First-principles data

With r2SCAN meta-GGA, we obtain for Sr6YRh(BO3)6 (R-3) (at 600 K) a cubic anharmonicity of the forces at classical thermal amplitudes as a percentage of the harmonic term of 19, a four-phonon percentage of the total scattering rate of heat-carrying phonons of 18 and a percent of lattice heat conduction due to interband phonon tunneling of 40.